We ran MACE-MPA-0 (machine-learned potential) on the (110) surface plane of NaAgO (sodium silver oxide) (F-43m) (t_film = 7.9 Å) and found that its surface energy is 0.20 J/m².

When a LaPt2GeSi(100) slab (P4/nmm) (t_film = 4.4 Å) is calculated with MACE-MPA-0 (machine-learned potential), the surface energy is 1.02 J/m².

When the (110) surface of Ti4AgCu (P4/mmm) (8.2 Å film) is calculated with DFT (PBEsol), the surface energy is 2.13 J/m².

We ran PET-OMat-S (machine-learned potential) on the (110) surface plane of Mn2ZnAl intermetallic (P4/mmm) (t_film = 3.8 Å) and found that its surface energy is 1.64 J/m².

We ran DFT (PBE) on the (10-10) surface plane of InSn intermetallic (P63/mmc) (t_film = 12.0 Å) and found that its surface energy is 0.27 J/m².

When a MnP-type PdSi(001) slab (Pnma) (t_film = 12.2 Å) is calculated with DFT (PBEsol), the surface energy is 1.81 J/m².

In the lab, ZrO2 (monoclinic, P21/c) shows a mean surface energy of 1.9 J/m² (surface enthalpy, derived from experimental data). We ran r2SCAN meta-GGA on the (100) surface plane of ZrO2 (zirconium oxide) (Pca21) (t_film = 5.3 Å) (remark: doubtful: it includes the strain energy of another functional's geometry) and found that its surface energy is 1.33 J/m².

When the (100) surface plane of CaPd2As2 (calcium palladium arsenide) (I4/mmm) (t_film = 4.3 Å) is calculated with r²SCAN+rVV10 (remark: doubtful: it includes the strain energy of another functional's geometry), the surface energy is 0.97 J/m².